When a Pb-on-In substitution (Pb$_\text{In}$) (site 5 of 7) in In$_{7}$P$_{6}$Sb (Cm, No. 8) (1 in 21) is calculated with r2SCAN, the cell length a is 7.342 Å, the lattice constant b is 4.237 Å, the lattice constant c is 24.64 Å, the mean dopant-site bond length (CN = 4) is 2.820 Å and the relative change in volume per atom is 0.839 %.

When a Cd-on-Ga substitution (Cd$_\text{Ga}$) in In$_{2}$GaSb$_{3}$ (P2$_{1}$, No. 4) (1 in 4) is calculated with r2SCAN, the cell length a is 4.518 Å, the lattice constant b is 7.514 Å, the lattice constant c is 12.01 Å, the mean dopant-site bond length (CN = 4) is 2.781 Å and the relative change in volume per atom is 1.181 %.